Compound, Symmetry, Method, Remark, Formation energy [eV/atom]
AuLi2AsSe4, P-42m, PBEsol, -, -0.39
SrFePt, "Imma, no. 74", PBEsol, -, -0.25
K₄Ni₂O₅, "P2₁/c, no. 14", PBE+U, -, -1.32
CrFeB8, C2/m, PET-OMat-S (machine-learned potential), -, -0.21
Cu3Au-type Pt₃Zn, -, r2SCAN+rVV10, doubtful: it includes the strain energy of another functional's geometry, -0.36
InGaAl2O6, Cm, PBEsol, -, -2.41
Al₂BP₃, "P3m1, no. 156", MACE-MPA-0 (machine-learned potential), -, -0.28
rock salt SnAs, "Fm3̄m, no. 225", PBEsol, -, -0.10